Simulation summary

Task: estimate the DFT-r2SCAN result for orthorhombic Rh$_{4}$GaAs (No. 26).
Answer: worst-axis resistivity scaling figure of merit ρ$_{0}$ × λ 19.0 ×10⁻¹⁶ Ω m²

Q: What does DFT-r2SCAN give for Nb2W3Mo2 (R-3m)?
A: The shear elastic modulus is 116 GPa, the E-modulus is 303 GPa, the Poisson ratio is 0.31, the theoretical density is 13.5 g/cm³, the modulus of hydrostatic compression is 265 GPa and the elastic anisotropy index Aᵁ is 0.26.

Q: What does r2SCAN+rVV10 give for triclinic C$_{12}$H$_{10}$ClF$_{3}$O$_{3}$ (No. 2)?
A: The CBM effective mass is 24.00 m0.

Q: What does DFT-r2SCAN give for DyIr2Si2 (I4/mmm)?
A: The Fermi-level density of states g(E$_{F}$) in the presence of SOC is 0.37 per eV per atom.

Task: estimate the r2SCAN+rVV10 shifted to the HSE06 gap result for triclinic C$_{12}$H$_{11}$Cl$_{2}$N$_{3}$Zn (No. 2).
Answer: 589 nm refractive index along an indicatrix axis inclined at 26° to a 1.74, index of refraction at 589 nm for light polarized 43° from the c-axis 1.95 and index of refraction at 589 nm for light polarized 47° from the c-axis 4.98

Q: What does DFT-r2SCAN give for δ1-lithium zinc orthophosphate?
A: The elastic stiffness constant C$_{11}$ is 99.9 GPa, the elastic stiffness constant C$_{12}$ is 33.9 GPa, the elastic stiffness constant C$_{13}$ is 45.5 GPa, the elastic stiffness constant C$_{22}$ is 104 GPa, the elastic stiffness constant C$_{23}$ is 36.9 GPa and the elastic stiffness constant C$_{33}$ is 90.2 GPa.

Task: estimate the r2SCAN+U result for Nb2VO6 (P42/mnm).
Answer: average vanadium spin moment with its induced spin polarisation included 3 μB

Task: estimate the r2SCAN+U result for monoclinic Na$_{2}$CaNpO$_{4}$ (No. 10).
Answer: calculated E$_{g}$ (direct) 2.04 eV and calculated energy gap including spin-orbit interaction 1.99 eV

Q: What does r2SCAN+SOC give for tetragonal Rb$_{2}$KScF$_{6}$?
A: The valence-band spin splitting Δ$_{v}$ is 0.00 meV, the valence-band linear Rashba/Dresselhaus spin-splitting coefficient is 0.00 eV Å, the SOC-induced conduction-band spin splitting is 0.00 meV and the conduction-band spin-splitting coefficient α is 0.00 eV Å.

Q: What does DFT-r2SCAN give for tetragonal YbCo$_{2}$Ge$_{2}$ (No. 139)?
A: The shear elastic modulus is 75.0 GPa, the E-modulus is 180 GPa, the Poisson ratio is 0.20, the theoretical density is 9.32 g/cm³, the modulus of hydrostatic compression is 99.8 GPa and the elastic anisotropy index Aᵁ is 0.09.

Task: estimate the r2SCAN+rVV10 shifted to the HSE06 gap result for Tl9SmTe6 (I4/m).
Answer: static refractive index n(0) 3.94, ε$_{∞}$ 15.5, index of refraction at 589 nm 5.36, birefringence in the long-wavelength limit 0.055, birefringence at a wavelength of 589 nm 0.225 and energy at which direct absorption first reaches 1 per micrometre 1.42 eV

Q: What does DFT-r2SCAN give for KIn4 (I4/mmm)?
A: The imaginary part of the interband dielectric function at 0.5 eV is 46, the imaginary part of the interband dielectric function at 0.75 eV is 19, the imaginary part of the interband dielectric function at 1 eV is 9.9, the imaginary part of the interband dielectric function at 1.25 eV is 30, the imaginary part of the interband dielectric function at 1.5 eV is 19 and the imaginary part of the interband dielectric function at 2 eV is 25.

Q: What does DFT-r2SCAN give for monoclinic Cr$_{2}$Ni$_{6}$Pt (No. 12)?
A: The fractional change in magnetic moment per fractional change in volume is 2.24 and the modulus of hydrostatic compression is 197 GPa.

Task: estimate the DFT-r2SCAN result for tetragonal Ba$_{2}$Pt$_{4}$Zn$_{3}$Ga (No. 115).
Answer: width of the hyperbolic frequency range 0.00 eV and average interband ε₂ between 800 and 2500 nm 31

Task: estimate the DFT-r2SCAN result for tetragonal HfTaAl$_{6}$ (No. 123).
Answer: mean Hf Bader volume 16.9 Å^3, mean Ta Bader volume 23.6 Å^3 and mean Al Bader volume 15.0 Å^3

Q: What does DFT-r2SCAN give for Hf2NiRh (P21/m)?
A: The 400–700 nm absorption cross section per volume of a sphere in water in the small-particle limit is 15 μm²/μm³ and the 700–1350 nm absorption cross section per volume of a sphere in water in the small-particle limit is 4.9 μm²/μm³.